Computed values

gaseous Sb(NEtMe)2(OH) (name: bis(ethylmethylamido)(hydroxo)antimony) was studied in ωB97M-V//ωB97X-D3(BJ), where its change in the cation's energy on relaxing from the neutral's geometry equals -0.64 eV.
Within rev-vdW-DF2//r2SCAN+rVV10, SiMe3Cl adsorbed on GaN(0001), with three F for every four top Ga atoms (coverage 0.95 per nm², reacted: split into SiC3H9 (on F) and Cl (on Ga), 1 Si-Cl bond opened) (remark: not checked against measurements; the slab has an unscreened polarization field; other products may be lower) is found to have a reactive adsorption energy from the gas (negative if exothermic) of -1.82 eV.
Mn substituting for Ti at the (101) twin boundary in C54 TiSi2 (one solute atom per 0.80 nm², with a the shortest axis and c the longest) was studied in RPBE (remark: not checked against measurements), where its Rice-Wang change in the work of separation per solute atom (negative if embrittling) (solute at its most stable site on either fracture surface) equals -0.69 eV.
Within DD-r2SCAN, substitutional Co on the Ti site in tetragonal strontium titanium trioxide (spin magnetic moments of 1 and 2 μB in charge states 0 and -1, respectively, metastable in charge state -1) (remark: the spin is unsure; a lower electronic state was found; depends on the cell's size; may include a distortion of the host itself; such values missed their lab check) is found to have an emission width at 0 K (electron capture at charge 0) of 0.55 eV.
Within r2SCAN+rVV10//rev-vdW-DF2, CH4(ads) → CH3(ads) + H(ads) on Si-terminated NiSi2(111) at a CH3 precoverage of 5.2 nm⁻² (surface cell area 1.15 nm²) (remark: the same calculation in rev-vdW-DF2 missed its lab check on clean surfaces' barriers) is found to have an activation barrier from the adsorbed reactant of 1.65 eV, a reverse activation barrier from the separately adsorbed products of 1.94 eV, an energy of the transition state relative to the gas-phase reactant of 1.50 eV and an energy of the transition state less that on the clean surface, both relative to the gas of 0.04 eV.
Within rev-vdW-DF2, Mo(PF3)6* dissociation into Mo(PF3)5* and PF3* on I-precovered Mo(110) (3.4 I/nm²) (surface cell area 1.75 nm²) (remark: this method missed its lab check on clean surfaces' barriers; the barrier may be too high, as the path starts above the reactants' lowest state; only an estimate, as no saddle converged) is found to have an energy of the transition state relative to the gas-phase reactant of 1.12 eV.
Within HISS, an O dangling bond (backed by one Si) near the interface of SiO2 on 3C-SiC(001) (3.6 Å into the amorphous SiO2 from interface 1, Fermi level at the VBM of 3C-SiC, against H2 molecules) (remark: one site in one model; its depth differs with its charge; not checked against measurements) is found to have a formation energy from the H-passivated site (charge -1) of 5.08 eV.
Within ωB97M-V//ωB97X-D3(BJ), dissociation of hexafluoroacetylacetonate from SnCl3(hfac) in the gas phase (hfac: hexafluoroacetylacetonato) (remark: not checked against measurements) is found to have a bond dissociation energy at 0 K of 3.03 eV.
interstitial C near the interface of Al2O3 on 4H-SiC(0001) (1.0 Å into the amorphous Al2O3 from interface 1, the Si face, (0001), of 4H-SiC against Al2O3, bonded to 1 O + 1 Si at charge +2, bonded to 1 Al + 1 H + 1 O + 1 Si at charge -2, Fermi level at the VBM of 4H-SiC, against graphite) was studied in DFT-r2SCAN (remark: one site in one model; includes a wider rearrangement of the stack; not checked against measurements), where its formation energy (charge +2) equals 2.35 eV, its formation energy (charge +1) equals 2.97 eV and its formation energy (charge 0) equals 4.23 eV.
Substitutional Cd on the Si site in 4H-carborundum (P6_3mc, No. 186) (4H polytype, charge +1, spin 3/2, on the hexagonal site of Si, about C3v symmetry, nucleus: C with 4 Si at 1.88 to 1.89 Å, 2.88 Å from the atom with the most spin, mean of 3 alike, the higher in isotropic coupling's size of 2 such) was studied in PBEsol on HSE06 geometries, where its isotropic ¹³C hyperfine coupling a equals 2.58 MHz, its axial ¹³C hyperfine coupling b (A∥ = a + 2b) equals 1.62 MHz and its net spin on the atom (in its Voronoi cell) equals 0.046 electrons.
A Sn atom (in C6H18N3Sn; bonded to 3 N, and to O of the surface) of the adsorbed product of the step O-H* + Sn(NMe2)4 → O-Sn(NMe2)3* + HNMe2 on amorphous SiO2 with 4.1 OH groups/nm² (adsorbed at an areal density of 0.69/nm²) was studied in HSE06 ΔSCF on r2SCAN+rVV10 geometries (remark: not checked against measurements; one small patch, and a learned potential made the glass; the surface is metastable, as it has a lower form; the product may have lower forms), where its core-level Sn 3d5/2 binding-energy shift (relative to Sn bonded to 4 N in gaseous Sn(NMe2)4) equals 1.17 eV.
polar orthorhombic (Pca21) ZrO2 with La on 6.25% of the cation sites and Nb on 6.25% of the cation sites ((001) film at 0% biaxial strain, one quasi-random Zr28La2Nb2O64 cell, uniform polarization reversal with the polar and spacer layers swapping roles) was studied in HSE06 on r2SCAN+rVV10 geometries (remark: not checked against measurements), where its switching barrier equals 21.2 meV per formula unit.
Within ωB97M-V/SMD//B3LYP-D4, the reaction of the silicon oxynitride model cluster Si(NH2)3-OSiH3 with H3PO4 and H3O⁺ in water to break the Si–O bond (associative route in 1 M pre-associated etchant with 3 extra explicit solvent waters) (remark: this method missed its lab check; the change with temperature is unreliable; probably overstates the barrier, as another protonated group would leave first) is found to have a Gibbs energy barrier at 80 °C (largest rise from the reactants or any minimum reached first) of 77.5 kJ/mol, a log10 of the Eyring rate per bond in s⁻¹ (80 °C, 1 mol/L of preassociated etchant) of 1.4, a Gibbs energy barrier at 160 °C (largest rise from the reactants or any minimum reached first) of 78.8 kJ/mol and a log10 of the Eyring rate per bond in s⁻¹ (160 °C, 1 mol/L of preassociated etchant) of 3.5.
Within HSE06+D3(BJ)//r2SCAN+rVV10, a single Re adatom on monolayer WS2 (remark: the same calculation in r2SCAN+rVV10 missed its lab check on metal adatoms; the adatom is metastable, as it's lower once it enters or rearranges the surface) is found to have an adsorption energy from the free atom (negative if bound) of -1.075 eV.
A surface Zn atom (bonded to 4 O, and to Cl of the adsorbate; 1.1 Å below the adsorbate-free surface's top heavy atom) beside intact adsorbed HfCl4 on hydroxylated wurtzite ZnO(0001) surface with 5.6 OH per nm² in bridge sites (adsorbed at an areal density of 0.92/nm²) was studied in HSE06 ΔSCF on r2SCAN+rVV10 geometries (remark: its lab check passed, but had no case like this; the slab has an unscreened polarization field; the slab's own field lowers the top's lines by roughly 0.2 eV against the substrate's; a bond of the surface opens), where its core-level Zn 2p3/2 binding-energy shift (relative to the substrate's own line) equals 0.40 eV.
Within rev-vdW-DF2, Sc-doped Rh(100) (one substitutional Sc in the topmost layer) is found to have a height of Sc above the clean surface's top atoms of 0.32 Å, a displacement of Sc from the lattice site of 0.32 Å, a distance from Sc to the nearest Rh of 2.76 Å, a Bader charge of Sc of 1.43 e and a largest displacement of a host atom of 0.05 Å.
the reaction TiCpCl3* → TiCl3* + (Cp)* on Al-terminated γ-TiAl(110) precovered with 6.6 H per nm² (surface cell area 1.37 nm²) was studied in harmonic transition-state theory on r2SCAN+rVV10//rev-vdW-DF2 (remark: the same calculation in rev-vdW-DF2 missed its lab check on clean surfaces' barriers; the energy of spin polarization is rev-vdW-DF2's; the layer rearranges into a lower form than its reference; counts from the reactant's rearranged layer; the top may be too high, as its layer is in a higher form than the reactant's; DFT didn't follow the whole path; the slab's lower magnetic state isn't used; may be too fast, as any rise to the separated fragments isn't counted), where its log10 of the forward rate constant in s⁻¹ (200 °C) equals 1.9, its log10 of the forward rate constant in s⁻¹ (300 °C) equals 3.8 and its log10 of the forward rate constant in s⁻¹ (400 °C) equals 5.2.
Within DFT-r2SCAN, an O atom (bonded to 3 In and 2 Zn; 3.30 Å from the defect) at an O vacancy with one H 2.4 Å away (charge -1; as H on metal; the missing O was bonded to 2 In and 2 Zn; the metals nearest to the vacant site are In at 1.8 Å, Zn at 2.2 Å, In at 2.4 Å, Zn at 2.4 Å and Zn at 3.5 Å) in amorphous ternary oxide containing indium and zinc in a mole ratio of 1 to 2 (remark: such values missed their lab check; a learned potential made the glass; it may ionize in a larger cell; metals trap two of the electrons, and in HSE06 such forms are almost never as stable as charge +1) is found to have a quadrupole coupling C_Q of ¹⁷O of 1.22 MHz and a field-gradient asymmetry η of 0.38.
The reaction O-Ti(OiPr)3* + H2O → O-Ti(OH)(OiPr)2* + iPrOH (co-reactant's ligand exchange; following O-H* + Ti(OiPr)4 → O-Ti(OiPr)3* + iPrOH; the grafted Ti is bonded to two O of the surface) on hydroxylated monoclinic ZrO2(-111) surface bearing 4.5 bridging OH per nm² (1.33 nm² supercell) was studied in transition-state theory on RPBE//r2SCAN+rVV10 (remark: r2SCAN+rVV10 missed its lab check on barriers), where its log10 of the rate of crossing the barrier in s⁻¹ (from the gas at 1 Torr, per free site, 100 °C) equals -10.6, its log10 of the rate of crossing the barrier in s⁻¹ (from the gas at 1 Torr, per free site, 200 °C) equals -7.9, its log10 of the rate of crossing the barrier in s⁻¹ (from the gas at 1 Torr, per free site, 300 °C) equals -6.2, its log10 of the rate of crossing the barrier in s⁻¹ (from the gas at 1 Torr, per free site, 400 °C) equals -4.9, its log10 of the rate constant of crossing the barrier in s⁻¹ (from the adsorbed state, 100 °C) equals -2.6 and its log10 of the rate constant of crossing the barrier in s⁻¹ (from the adsorbed state, 200 °C) equals 0.4.
The band of the rock of CH3 bonded to C (mixed with the twist of CH2 bonded to C and Ir; twist of CH2 bonded to C and Zn; the highest in wavenumber of 3 such; 2 modes per cell) at the reacting site before the step ZnEt* → Zn* + Et* (earlier: ZnEt2 dissociates at its bond to Et) on bare Ir(111) surface (cell area 1.0 nm²) was studied in DFT-PBEsol (remark: not checked against measurements), where its infrared intensity (per cell, field normal to the surface) equals 0.0 km/mol.
a bilayer of ZrSSe (Se-Zr-S from the bottom) on GaSe midway between AbbA BcA and AbbA CaB stacking (sites lettered from the bottom, anions in capitals, strained to a common lattice) was studied in r2SCAN+rVV10 (remark: not checked against measurements), where its energy relative to AbbA BcA stacking equals 19.48 meV per unit cell, its interlayer spacing between the facing atomic planes equals 3.328 Å and its electrostatic potential step (vacuum above minus below) equals 2.2 mV.
The Li–Pt complex (Li(i)–Pt(Si)) in elemental silicon (N↑ − N↓ equivalent to 0 μB at q = +1 and 1 μB at q = 0) was studied in DFT-HSE06 (remark: the spin is unsure), where its transition level above valence band (+1/0) equals 0.50 eV and its transition level below conduction band (+1/0) equals 0.64 eV.
The Y–Sc complex (Y(Al)–Sc(Al)) in aluminium nitride (charge -1, spin 1/2, about C1 symmetry, nucleus: Al with 4 N at 1.85 to 1.90 Å, 5.4 Å from the atom with the most spin) was studied in DFT-HSE06 (remark: rough, as it's sensitive to the k-mesh; the isotropic part lacks core polarization), where its principal ²⁷Al hyperfine value (smallest in size) equals 15.5 MHz, its principal ²⁷Al hyperfine value (middle in size) equals 15.7 MHz and its principal ²⁷Al hyperfine value (largest in size) equals 17.4 MHz.
Substitutional Os on the Si site in beta-trisilicon tetranitride (P6_3/m, No. 176) (charge +2, spin 1, about Cs symmetry, nucleus: Si with 4 N at 1.70 to 1.78 Å, 2.96 Å from the atom with the most spin) was studied in PBEsol on HSE06 geometries (remark: the ground state is unsure), where its net spin on the atom (in its Voronoi cell) equals 0.012 electrons.
Within DFT-HSE06, wurtzite GaN with Zn on 37.5% of the cation sites and W on 12.5% of the cation sites (stress-free, one quasi-random Ga24Zn18W6N48 cell, single domain) (remark: not checked against measurements) is found to have an elastic constant C11 of 263 GPa, an elastic constant C12 of 111 GPa, an elastic constant C13 of 82 GPa, an elastic constant C33 of 232 GPa and an elastic constant C44 of 67 GPa.
Within DFT-PBEsol, the band of the bend of CH bonded to two C and O (2 modes per cell) at the reacting site after the step AlMe2(OiPr) → AlMe(OiPr)* + Me* on bare Ru(0001) (1.0 nm² cell) (remark: such values missed their lab check in r2SCAN+rVV10; the product may have lower forms) is found to have a harmonic wavenumber (intensity-weighted mean) of 1278 cm-1.
The ligand transfer F* + Al(CH3)3 → CH3* + AlF(CH3)2, which hands CH3 to a top Sc atom (originally bonded to 6 F) on sixfold-coordinated site on ScF3(100) (1.62 nm² surface cell) was studied in HSE06-D3(BJ)//r2SCAN+rVV10 (remark: not checked against measurements), where its adsorption energy before reaction (negative if bound) equals -1.80 eV, its reaction energy (from the separated reactants to the separated products) equals 0.50 eV, its reaction energy (from the separated reactants to the adsorbed products, before desorption) equals -1.85 eV and its desorption energy of the gaseous product equals 2.36 eV.
Within r2SCAN on r2SCAN+rVV10 geometries, a surface Ge atom (bonded to 2 Si and Ge, and to I of the adsorbate; 2.1 Å below the adsorbate-free surface's top heavy atom) beside reacted SiH2I2 (split into ClH2ISi (with Cl from the slab, with no bond to the surface) and I (on Ge)) on Cl:Si0.5Ge0.5(100)-(2×1) with both atoms of every dimer singly Cl-terminated (adsorbed at an areal density of 0.82/nm²) (remark: one random arrangement of the alloy; other products may be lower) is found to have a Bader charge of Ge (ground state) of 0.09 e and a Bader charge of Ge (with the core hole, counting its charge) of -0.43 e.
Within DLPNO-CCSD(T)/CBS//B3LYP-D4 plus ωB97M-V/SMD solvation with no outer waters and a literature proton hydration energy, the aqueous equilibrium [Cd(C2H4NO2)(H2O)4]⁺ + H2O ⇌ [Cd(C2H4NO2)(OH)(H2O)4] + H⁺ (ligand, in any protonation state: glycinate) (remark: the same calculation in ωB97M-V/SMD missed its lab check; the method's mean absolute error on like measurements is 4.4 log units) is found to have a pKa at 25 °C of 17.3.
Substitutional Tc on the Sn site in rutile tin(IV) oxide (N↑ − N↓ equivalent to 1 μB at q = +2 and 2 μB at q = +1) was studied in DFT-r2SCAN, where its mass-weighted displacement ΔQ between the charge states (+2/+1) equals 1.22 amu^½ Å and its largest displacement of an atom between the charge states (+2/+1) equals 0.06 Å.
Within rev-vdW-DF2, AbC CaB-stacked ZrSSe on HfSe2, with ZrSSe ordered Se-Zr-S from the bottom (stacking sequence read from the bottom up, capital letters denote anions, lattice-matched by strain) (remark: not checked against measurements; sensitive to the choice of valence shells) is found to have an energy relative to AbC AbC stacking of 89.35 meV per unit cell and an interlayer spacing between the facing atomic planes of 3.612 Å.
S on O's site next to Y on Hf's site in monoclinic HfO2 (P21/c) (charge 0, spin 1/2, on the O site with 3 Hf at a mean 2.08 Å, about C1 symmetry, nucleus: Y with 6 O at 2.16 to 2.32 Å and 1 S at 2.90 Å, part of the defect, 2.9 Å from the atom with the most spin) was studied in r2SCAN on HSE06 geometries (remark: this charge is never the stable one; the isotropic part lacks core polarization), where its isotropic ⁸⁹Y hyperfine coupling a equals -4.28 MHz and its axial ⁸⁹Y hyperfine coupling b (A∥ = a + 2b) equals -1.75 MHz.